First-principles data

We ran DFT (r2SCAN) on MoCr₄ (space group I4/m) and found that its Mo 4d projected DOS at the Fermi level (states/eV per Mo atom) is 0.18 and its Cr 3d projected DOS at the Fermi level (states/eV per Cr atom) is 0.17.

When Cs2AgLaI6 (space group P-3m1) is calculated with r2SCAN+rVV10, the m_h (∥ ab) is 1.3 m_0 and the c-axis hole effective mass is 4.6 m_0.